Simulation summary

[r2SCAN] indium zinc oxide (amorphous, 1 In per 5 Zn), Zn atom (bonded to 3 O; to 4 O without the defect; 3.11 Å from the defect) at an O vacancy holding one H (charge +1; as H on metal; the missing O was bonded to 1 In and 3 Zn; nearest metals In at 2.0 Å, Zn at 2.1 Å, Zn at 2.3 Å, Zn at 3.1 Å and Zn at 3.2 Å) (remark: not checked against measurements; a learned potential made the glass; without the cell's charged background, about 0.2 eV higher per unit of positive charge; with the core hole its sign may differ): initial-state zinc 1s core-electron binding energy minus its mean value in the film without defects = 0.59 eV, Zn 1s binding energy shift in the initial-state approximation, relative to the same atom without the defect = 0.53 eV
[r2SCAN] a-InGaZnO (In:Ga:Zn = 2:1:3), Zn atom (bonded to 4 O and 1 H; to 4 O without the defect; 1.96 Å from the defect) at an O vacancy holding one H (charge -1; as H on metal; the missing O was bonded to 2 In, 1 Ga and 1 Zn; nearest metals In at 1.8 Å, In at 2.2 Å, Ga at 2.4 Å, Zn at 2.8 Å and Zn at 3.4 Å) (remark: not checked against measurements; a learned potential made the glass; it may ionize in a larger cell; metals trap two of the electrons, and in HSE06 such forms are almost never as stable as charge +1; includes a lasting rearrangement of the glass; without the cell's charged background, about 0.2 eV higher per unit of positive charge; with the core hole its sign may differ): initial-state zinc 1s core-electron binding energy minus its mean value in the film without defects = 0.12 eV, Zn 1s binding energy shift in the initial-state approximation, relative to the same atom without the defect = -0.10 eV
[r2SCAN] amorphous In-Zn oxide (In:Zn = 1:1), Zn atom (neighbours O at 1.98, 1.99 and 2.01 Å; H at 1.61 Å; nearest metal Zn at 2.92 Å; 1.61 Å from the defect) at interstitial H (charge -1; as H on metal; nearest metals Zn at 1.6 Å, In at 2.0 Å, In at 2.7 Å, Zn at 2.7 Å and Zn at 2.8 Å) (remark: not checked against measurements; a learned potential made the glass; usually not the lowest form at this charge; includes a lasting rearrangement of the glass; without the cell's charged background, about 0.2 eV higher per unit of positive charge; with the core hole its sign may differ): initial-state zinc 1s core-electron binding energy minus its mean value in the film without defects = 0.68 eV, Zn 1s binding energy shift in the initial-state approximation, relative to the same atom without the defect = 1.02 eV
[r2SCAN] a-InGaZnO (In:Ga:Zn = 1:3:6), Zn atom (bonded to 4 O; 2.41 Å from the defect) at interstitial H (charge +1; as a hydroxyl; nearest metals Zn at 2.2 Å, Zn at 2.4 Å, Ga at 2.4 Å, In at 2.7 Å and Zn at 2.8 Å) (remark: not checked against measurements; a learned potential made the glass; without the cell's charged background, about 0.2 eV higher per unit of positive charge; with the core hole its sign may differ): initial-state zinc 1s core-electron binding energy minus its mean value in the film without defects = 0.18 eV, Zn 1s binding energy shift in the initial-state approximation, relative to the same atom without the defect = 0.10 eV
[r2SCAN] a-InGaZnO (In:Ga:Zn = 5:1:3), Zn atom (bonded to 3 O and 1 H; to 4 O without the defect; 1.97 Å from the defect) at an O vacancy holding two H (charge +2; as one H on metal and a hydroxyl; the missing O was bonded to 2 In and 2 Zn; nearest metals In at 1.9 Å, Zn at 2.1 Å, Zn at 2.2 Å, In at 2.6 Å and Zn at 3.7 Å) (remark: not checked against measurements; a learned potential made the glass; without the cell's charged background, about 0.2 eV higher per unit of positive charge; with the core hole its sign may differ): initial-state zinc 1s core-electron binding energy minus its mean value in the film without defects = 1.11 eV, Zn 1s binding energy shift in the initial-state approximation, relative to the same atom without the defect = 0.77 eV
[r2SCAN] gallium zinc oxide (amorphous, 1 Ga per 1 Zn), Zn atom (neighbours O at 1.93, 1.97, 2.23 and 2.35 Å; H at 1.66 Å; nearest metal Ga at 2.76 Å; 1.66 Å from the defect) at interstitial H (charge -1; as H on metal; nearest metals Zn at 1.7 Å, Ga at 1.8 Å, Zn at 2.6 Å, Ga at 2.7 Å and Zn at 2.7 Å) (remark: not checked against measurements; a learned potential made the glass; usually not the lowest form at this charge; without the cell's charged background, about 0.2 eV higher per unit of positive charge; with the core hole its sign may differ): initial-state zinc 1s core-electron binding energy minus its mean value in the film without defects = 0.24 eV, Zn 1s binding energy shift in the initial-state approximation, relative to the same atom without the defect = 0.07 eV
[r2SCAN] amorphous Ga-Zn oxide (Ga:Zn = 2:1), Zn atom (bonded to 4 O; 2.88 Å from the defect) at interstitial H (charge -1; as a hydroxyl; nearest metals Zn at 2.3 Å, Ga at 2.4 Å, Zn at 2.9 Å, Ga at 2.9 Å and Ga at 3.1 Å) (remark: not checked against measurements; a learned potential made the glass; metals trap two of the electrons; includes a lasting rearrangement of the glass; without the cell's charged background, about 0.2 eV higher per unit of positive charge; with the core hole its sign may differ): initial-state zinc 1s core-electron binding energy minus its mean value in the film without defects = 0.26 eV, Zn 1s binding energy shift in the initial-state approximation, relative to the same atom without the defect = -0.32 eV
[r2SCAN] a-InGaZnO (In:Ga:Zn = 3:1:1), Zn atom (bonded to 5 O; 2.70 Å from the defect) at an O vacancy holding one H (charge +1; as H on metal; the missing O was bonded to 2 In, 1 Ga and 1 Zn; nearest metals Ga at 1.7 Å, In at 2.2 Å, In at 2.3 Å, Zn at 2.7 Å and Ga at 3.2 Å) (remark: not checked against measurements; a learned potential made the glass; includes a lasting rearrangement of the glass; without the cell's charged background, about 0.2 eV higher per unit of positive charge; with the core hole its sign may differ): initial-state zinc 1s core-electron binding energy minus its mean value in the film without defects = 0.46 eV, Zn 1s binding energy shift in the initial-state approximation, relative to the same atom without the defect = 0.17 eV
[r2SCAN] a-InGaZnO (In:Ga:Zn = 4:1:1), Zn atom (bonded to 5 O; 3.13 Å from the defect) at an O vacancy holding two H (charge +2; as one H on metal and a hydroxyl; the missing O was bonded to 4 In; nearest metals In at 2.1 Å, In at 2.3 Å, In at 2.5 Å, In at 2.6 Å and Ga at 3.3 Å) (remark: not checked against measurements; a learned potential made the glass; without the cell's charged background, about 0.2 eV higher per unit of positive charge; with the core hole its sign may differ): initial-state zinc 1s core-electron binding energy minus its mean value in the film without defects = 0.01 eV, Zn 1s binding energy shift in the initial-state approximation, relative to the same atom without the defect = 0.27 eV
[r2SCAN] a-InGaZnO (In:Ga:Zn = 1:4:1), Zn atom (bonded to 4 O; 2.41 Å from the defect) at interstitial H (charge +1; as a hydroxyl; nearest metals Ga at 2.2 Å, Zn at 2.4 Å, Ga at 2.7 Å, In at 2.8 Å and In at 2.9 Å) (remark: not checked against measurements; a learned potential made the glass; without the cell's charged background, about 0.2 eV higher per unit of positive charge; with the core hole its sign may differ): initial-state zinc 1s core-electron binding energy minus its mean value in the film without defects = -0.06 eV, Zn 1s binding energy shift in the initial-state approximation, relative to the same atom without the defect = 0.26 eV
[r2SCAN] a-InGaZnO4 model prepared by cooling at 3 K/ps, Zn atom (neighbours O at 1.90, 1.94, 1.98 and 2.06 Å; nearest metal Ga at 2.74 Å; 2.34 Å from the defect) at interstitial H (charge +1; as a hydroxyl; nearest metals Zn at 2.3 Å, Zn at 2.4 Å, Zn at 2.5 Å, Ga at 2.6 Å and In at 2.9 Å) (remark: not checked against measurements; a learned potential made the glass; includes a lasting rearrangement of the glass; without the cell's charged background, about 0.2 eV higher per unit of positive charge; with the core hole its sign may differ): initial-state zinc 1s core-electron binding energy minus its mean value in the film without defects = 0.47 eV, Zn 1s binding energy shift in the initial-state approximation, relative to the same atom without the defect = 0.61 eV
[r2SCAN] indium zinc oxide (amorphous, 1 In per 2 Zn), Zn atom (bonded to 3 O and 1 H; to 4 O without the defect; 1.94 Å from the defect) at an O vacancy holding one H (charge -1; as H on metal; the missing O was bonded to 4 Zn; nearest metals Zn at 1.7 Å, Zn at 1.7 Å, Zn at 1.9 Å, Zn at 2.3 Å and Zn at 3.2 Å) (remark: not checked against measurements; a learned potential made the glass; it may ionize in a larger cell; metals trap two of the electrons, and in HSE06 such forms are almost never as stable as charge +1; without the cell's charged background, about 0.2 eV higher per unit of positive charge; with the core hole its sign may differ): initial-state zinc 1s core-electron binding energy minus its mean value in the film without defects = 0.65 eV, Zn 1s binding energy shift in the initial-state approximation, relative to the same atom without the defect = 0.69 eV